HSE06 gives a W-for-Ga substitution (WGa) in GaAlSb2 (P-4m2) (chemically ordered alloy) (remark: a charge may not be stable) a lowest stable net charge of -1 e.
DD-RSH-CAM predicts that the Pt interstitial (Pt_{i}) in Pb2ZrTiO6 (R3m) (remark: a lower state may be missing; a further charge may be stable; this method missed its lab check) has a lowest stable net charge of 0.00 e.
r2SCAN with HSE06 band edges predicts that the Si interstitial (Si_{i}) in ScAl7N8 (Cm) (chemically ordered alloy) (remark: a lower state may be missing; a further charge may be stable) has a lowest stable net charge of -2 e.
r2SCAN with HSE06 band edges gives the Ta interstitial (Ta_{i}) in Zn4SeS3 (P-43m) (chemically ordered alloy) (remark: a lower state may be missing; a further charge may be stable) a lowest stable net charge of -1 e.
r2SCAN+rVV10 with HSE06 band edges predicts that a Re-for-As substitution (ReAs) in As2Se3 (C2/m) (4i site, CN = 6 (Se), mean d = 2.68 Å) (remark: a further charge may be stable; this method missed its lab check) has a lowest stable net charge of -1 e.
r2SCAN+rVV10 with HSE06 band edges predicts that the Si interstitial (Si_{i}) in Ge4Se3S (P-1) (chemically ordered alloy) (remark: a lower state may be missing; a further charge may be stable) has a lowest stable net charge of -2 e.
DD-RSH-CAM predicts that a Nb-for-In substitution (NbIn) in In3AlAs4 (P-43m) (chemically ordered alloy) has a lowest stable net charge of 0.00 e.
r2SCAN with HSE06 band edges predicts that interstitial Pd in HfSiO4 (I41/amd) (remark: a lower state may be missing; a further charge may be stable; the carriers may be the host's own; a charge may not be stable) has a lowest stable net charge of -4 e.
DD-RSH-CAM gives C on La's site in rhombohedral LaAlO3 (R-3c) (remark: a charge may not be stable; this method missed its lab check) a lowest stable net charge of -3 e.
DD-RSH-CAM gives a Bi-for-Se substitution (BiSe) in orthorhombic Sb2Se3 (4c Wyckoff site, 3 Sb neighbors, mean distance 2.87 Å) (remark: this method missed its lab check) a lowest stable net charge of -1 e.
DD-RSH-CAM gives a Nb-for-Mg substitution (NbMg) in Mg3CdTe4 (P-43m) (chemically ordered alloy) (remark: a charge may not be stable) a lowest stable net charge of -2 e.
HSE06 gives Bi on S's site in zinc-blende CdS (F-43m) (remark: a further charge may be stable; not checked against measurements) a lowest stable net charge of -1 e.